1. tetragonal (P4mm) BaTiO3(001) sandwiched between short-circuited Pt(001) electrodes, 17 cation planes thick, ending in BaO, at -2% biaxial strain, fcc Pt strained to fit the film, abrupt single-domain model, at the interface that the polarization points away from: r2SCAN+rVV10 (remark: not checked against measurements) d_int (last cation plane of the film to first plane of the electrode) 2.73 Å, intralayer buckling of the electrode's 1st layer 0.43 Å, σ_Bader (electrode half next to the interface) 0.13 e/nm², ⟨q_Bader⟩ of the film's outermost O atoms -1.16 e, largest outward offset of the film's O from its terminal cation layer 0.46 Å
2. the gas-phase dissociative electron attachment e⁻ + SiF3(NEtMe) → SiF3 + NEtMe⁻: ωB97M-V//ωB97X-D3(BJ) (remark: not checked against measurements) thermochemical threshold E_th(0 K) 3.99 eV
3. gas-phase reaction NiCl2(CO) → NiCl2 + CO: a collision-limit estimate on PBE0-D3(BJ) (remark: not checked against measurements; a ground state's spin is unsure) upper-limit estimate of log10(k_∞ / s⁻¹) at T = 200 °C 9.5, upper-limit estimate of log10(k_∞ / s⁻¹) at T = 300 °C 10.6, upper-limit estimate of log10(k_∞ / s⁻¹) at T = 400 °C 11.4
4. regular Si-Si bond site in the near-interface region of SiO2 on (001)-oriented Si0.5Ge0.5 pseudomorphically strained to Si, 1.6 Å into the Si0.5Ge0.5 from interface 1, total charge 0, reaction: Si-Si + H2 → Si-H + H-Si: r2SCAN meta-GGA (remark: one path at one site in one model; the reactants have a lower arrangement; only H's modes are counted; not checked against measurements) ZPE correction to the forward barrier (H) -0.067 eV, zero-point correction to the forward migration or reaction barrier for ²H -0.048 eV, ZPE(transition state) − ZPE(final state) for hydrogen -0.118 eV, zero-point energy correction to the reverse barrier for deuterium -0.083 eV, ΔZPE of reaction for H 0.050 eV, reaction-energy shift from zero-point motion for ²H 0.036 eV
5. bare Ru(0001), reaction [C6H6N]* + Ru(cymene)(chd) → [C6H6N]Ru(cymene)* + chd (Ru(cymene)(chd) = (1,3-cyclohexadiene)(p-cymene)ruthenium) at a full inhibitor layer of aniline (bound by aniline → C6H6N* + ½ H2; 1.9 per nm²), less one molecule per cell,, 1.57 nm² cell: rev-vdW-DF2//r2SCAN+rVV10 (remark: not checked against measurements; the separated products may be too high) ΔE_rxn (separated reactants → separated products) -0.84 eV
6. monoclinic HfO2, Tc on Hf's site, net spin 1 μB at charge -4 and 0 μB at charge -5: DD-r2SCAN + one-dimensional multiphonon theory with HSE06 coupling (remark: one charge is never the lowest (negative U); the repulsion is overstated; such values missed their lab check badly, and real capture can be far faster) direct MPE electron capture cross section at 300 K (initial charge -4) 1e-21 cm²
7. Si(111) with a full layer of H, one on each top Si atom, etch step (*Si)SiH2(OH) + HF(g) → *SiH + SiH2F(OH)(g) (HF breaking the last Si-Si back bond), 1.15 nm² cell: transition-state theory on ωB97M-V//r2SCAN+rVV10 with a CCSD(T) cluster correction (remark: r2SCAN+rVV10 missed its lab check on barriers) log10 r (r in s⁻¹ per free site) from the gas phase at 1 Torr, 25 °C -20.8, log10 r (r in s⁻¹ per free site) from the gas phase at 1 Torr, 250 °C -10.8, log10 r (r in s⁻¹ per free site) from the gas phase at 1 Torr, 600 °C -5.4, log10 of the first-order rate constant in s⁻¹ for reaction of the adsorbed reactant at 25 °C -16.8, log10 of the first-order rate constant in s⁻¹ for reaction of the adsorbed reactant at 250 °C -4.5, log10 of the first-order rate constant in s⁻¹ for reaction of the adsorbed reactant at 600 °C 2.1
8. bare W(110), reaction [C2H5O]* + Ru(EtCp)2 → EtCp* + [C2H5O]Ru(EtCp) (Ru(EtCp)2 = bis(ethylcyclopentadienyl)ruthenium) at a full inhibitor layer of ethanol (bound by EtOH → C2H5O* + ½ H2; 6.7 per nm²), 1.48 nm² cell: rev-vdW-DF2//r2SCAN+rVV10 (remark: not checked against measurements; an inhibitor lifts off the surface, over an unknown barrier; from a constrained structure, not a true saddle) transition-state energy relative to the separated reactants 4.87 eV, E_TS − E_IS, with the adsorbed state as initial state (IS) 5.45 eV
9. α-cristobalite SiO2(101) surface with 4.9 single silanol groups per nm², C atom (bonded to H, 2 C and Mg; one of 8 alike) of intact adsorbed Mg(EtCp)2, coverage 0.61 per nm²: HSE06 ΔSCF on r2SCAN+rVV10 geometries (remark: its lab check passed, but had no case like this) C 1s core-level binding energy (CLBE, from the surface's pre-adsorption vacuum level, aligned to one measured peak) 288.73 eV
10. ferroelectric LiNbO3 (R3c), Mo on Nb's site: HSE06 hybrid DFT (remark: a charge may not be stable) emission bandwidth at 300 K for hole capture by a center of charge 0 0.78 eV
11. polar orthorhombic (Pca21) Hf0.5Zr0.5O2 with Ba on 3.12% of the cation sites and compensating vacancies on 1.56% of the O sites, stress-free, one quasi-random Zr16Hf15BaO63 cell, uniform polarization reversal with oxygen crossing the cation planes, through Pbcm: r2SCAN meta-GGA (remark: not checked against measurements) polarization switching barrier 153.6 meV per formula unit, energy of the switched state relative to the initial state, with the dopant sites unchanged 0.8 meV per formula unit, P_sp (half the switching charge along c) 65.4 μC/cm²
12. dipolar dissociation (DD) channel e⁻ + RuO2I2 → O⁻ + [RuOI2]⁺ + e⁻ (gas phase): B2GP-PLYP-D3(BJ)//ωB97X-D3(BJ) (remark: not checked against measurements) thermochemical threshold E_th(0 K) 11.75 eV
13. amorphous indium gallium zinc oxide with an atomic ratio of In:Ga:Zn = 5:1:6, O atom (neighbours Ga at 1.92 Å (which has 5 O), In at 2.25 Å (5 O), In at 2.27 Å (5 O), In at 2.43 Å (6 O), In at 2.51 Å (6 O); 2.55 Å from the defect) at interstitial H (charge -1; as H on metal; nearest metals In at 2.1 Å, In at 2.2 Å, In at 2.2 Å, In at 2.9 Å and Zn at 2.9 Å): HSE06 ΔSCF on r2SCAN geometries (remark: not checked against measurements; a learned potential made the glass; usually not the lowest form at this charge; without the cell's charged background, about 0.2 eV higher per unit of positive charge) E_B(O 1s) − ⟨E_B(O 1s, defect-free film)⟩ -0.24 eV
14. decomposition of adsorbed Al(N(CH3)2)3F to adsorbed Al(N(CH3)2)2F and adsorbed N(CH3)2 on Al3Ti(110) with Al termination: harmonic transition-state theory on RPBE//rev-vdW-DF2 log10 k_f(200 °C) in s⁻¹ 9.6, log10 k_f(300 °C) in s⁻¹ 10.2, log10 k_f(400 °C) in s⁻¹ 10.7, 300 °C reverse rate constant per site at unit coverages, log10(k/s⁻¹) -0.2
15. amorphous Si3N4 with 4.3 F and 4.3 NH per nm², etch step (*N)2SiF2 + HF(g) → (*N)SiF3 + *NH (HF breaking the Si-N back bond; once the site has reacted with 1 HF), at the Si that starts bonded to F at 1.58, F at 1.58, N at 1.72 and N at 1.74 Å, whose 1.72 Å bond breaks, 1.16 nm² cell: rev-vdW-DF2//r2SCAN+rVV10 (remark: not checked against measurements; its edge-sharing tetrahedra may be unusually reactive; one patch of a glass that a learned potential made; one site of one small amorphous model; the surface is metastable, as it has a lower form) product energy minus the sum of the isolated reactant energies -0.90 eV
16. amorphous indium gallium zinc oxide with an atomic ratio of In:Ga:Zn = 1:3:6, Zn atom (bonded to 4 O; 3.33 Å from the defect) at interstitial H (charge -1; as H on metal; nearest metals Zn at 1.7 Å, In at 1.8 Å, In at 2.7 Å, Zn at 3.3 Å and In at 3.4 Å): LAK on r2SCAN geometries (remark: such values missed their lab check; a learned potential made the glass; usually not the lowest form at this charge) ⁶⁷Zn NMR quadrupolar coupling parameter C_Q 32.4 MHz
17. gaseous TaCl3(NMe2), name: trichloro(dimethylamido)tantalum: ωB97M-V//ωB97X-D3(BJ) (remark: not checked against measurements; a ground state's spin is unsure; spin-contaminated) adiabatic electron affinity 1.14 eV, anion vertical electron detachment energy (VEDE) 1.76 eV
18. dissociative electron attachment to gas-phase TiBr yielding Br⁻ and Ti: PBE0-D3(BJ)//ωB97X-D3(BJ) (remark: not checked against measurements; a ground state's spin is unsure) thermochemical threshold E_th(0 K) 0.82 eV
19. Ru2Si (Pnma), interstitial Ru, Ru-Ru dumbbell on Ru's site, oriented about ⟨010⟩: PBEsol + dilute-defect thermodynamics (remark: not checked against measurements) effective formation energy at 300 °C in the stoichiometric crystal 4.45 eV, apparent defect formation energy at 300 °C, 0.2 at.% excess Ru 4.11 eV, apparent defect formation energy at 300 °C, 0.2 at.% excess Si 4.80 eV
20. clean (111) facet of Cu, H2O adsorbed on a full inhibitor layer of ethanol (bound by EtOH → C2H5O* + ½ H2; 4.7 per nm²), 1.48 nm² cell: r2SCAN+rVV10 (remark: this method missed its lab check on layers' densities and losses; includes a rearrangement of the surface) ΔE_ads for the molecularly adsorbed state (negative = stable) -0.53 eV
21. amorphous indium zinc oxide with an atomic In:Zn ratio of 1:5, O atom (neighbours Zn at 1.94 Å (which has 4 O), Zn at 1.95 Å (4 O), Zn at 1.97 Å (3 O), Zn at 2.01 Å (3 O); 2.65 Å from the defect) at an O vacancy (charge 0; the missing O was bonded to 4 Zn; nearest metals Zn at 1.5 Å, Zn at 1.8 Å, Zn at 2.0 Å, Zn at 2.4 Å and Zn at 3.2 Å): r2SCAN meta-GGA (remark: such values missed their lab check; a learned potential made the glass) ¹⁷O C_Q 2.20 MHz, electric-field-gradient (EFG) asymmetry η 0.83
22. gas-phase reaction SiCl(CH3)3 + Si(OOH)(OSiH3)3 → Si(CH3)3(OOSi(OSiH3)3) + HCl, second reactant: a molecular model of a hydroperoxide; surface modeled: silica: transition-state theory with Eckart tunneling on PW6B95-D3(BJ)//ωB97X-D3(BJ) (remark: not checked against measurements) log₁₀ of the rate coefficient in cm³ molecule⁻¹ s⁻¹ at 100 °C in the high-pressure limit -30.5, log₁₀ of the rate coefficient in cm³ molecule⁻¹ s⁻¹ at 200 °C in the high-pressure limit -27.6, log₁₀ of the rate coefficient in cm³ molecule⁻¹ s⁻¹ at 300 °C in the high-pressure limit -25.6, log₁₀ of the rate coefficient in cm³ molecule⁻¹ s⁻¹ at 400 °C in the high-pressure limit -24.3
23. amorphous In-Ga-Zn oxide (In:Ga:Zn = 5:1:3), O atom (bonded to 2 In and 2 Zn; 2.76 Å from the defect) at an O vacancy holding one H (charge +1; as H on metal; the missing O was bonded to 1 Ga and 2 Zn; nearest metals Ga at 1.8 Å, Zn at 2.0 Å, Zn at 2.3 Å, Zn at 2.9 Å and Zn at 3.2 Å): r2SCAN meta-GGA (remark: not checked against measurements; a learned potential made the glass; without the cell's charged background, about 0.2 eV higher per unit of positive charge; with the core hole its sign may differ) O 1s BE shift (initial state only) vs. mean O BE of the defect-free film 0.39 eV, initial-state ΔBE(O 1s) vs. the same atom without the defect 0.15 eV
24. wurtzite ZnO with uncompensated vacancies on 6.25% of the O sites, stress-free, Zn48O45 cell, single domain: r2SCAN+rVV10 e33 (clamped-ion) -0.69 C m⁻², ionic contribution to the piezoelectric coefficient e33 1.90 C m⁻², frozen-ion elastic constant C33 307 GPa